M'-YTaO4 [#13], -1.5% biaxial strain in the (010) plane; r2SCAN+SOC; strain energy per atom: 6.434 meV atom⁻¹; mean in-plane stress σ∥ (positive = tensile): -5.696 GPa
Na3H2At [#139], +2% biaxial strain in the (001) plane; r2SCAN+rVV10; strain energy per atom: 3.327 meV atom⁻¹; mean in-plane stress σ∥ (positive = tensile): 1.188 GPa
wurtz-kesterite Cu2ZnSiS4, +2% uniaxial strain along [100]; vdW-DF3-opt1; strain energy per atom: 2.885 meV atom⁻¹; axial stress under uniaxial loading (tensile positive): 2.903 GPa
γ-TaNO, +2.4% biaxial strain in the (100) plane; r2SCAN+SOC; strain energy per atom: 17.60 meV atom⁻¹; mean in-plane stress σ∥ (positive = tensile): 8.673 GPa
Ga2NP [#160], +2% uniaxial strain along [1-100], other dimensions held; PET-MAD-S 1.6 (machine-learned potential); strain energy per atom: 3.735 meV atom⁻¹; axial stress under uniaxial loading (tensile positive): 3.734 GPa
ZnTiO3 [#36], +1.5% uniaxial strain along [010]; SevenNet-0+D3(BJ) (machine-learned potential); strain energy per atom: 0.911 meV atom⁻¹; axial stress under uniaxial loading (tensile positive): 1.798 GPa
Al2GeSe [#122], +2% biaxial strain in the (001) plane; SevenNet-0 (machine-learned potential); strain energy per atom: 3.489 meV atom⁻¹; mean in-plane stress σ∥ (positive = tensile): 1.165 GPa
ordered In0.2Al0.8P [#160], +1% biaxial strain in the (0001) plane, other dimensions held; GFN1-xTB (tight binding); strain energy per atom: 2.256 meV atom⁻¹; mean in-plane stress σ∥ (positive = tensile): 1.572 GPa